Simulation summary

crystal & symmetry & functional & mean distance from the Li site to its 2 nearest neighbours [Å] \\
\hline
Li2CrInO4 & C2/m & DFT-PBEsol & 2.147 \\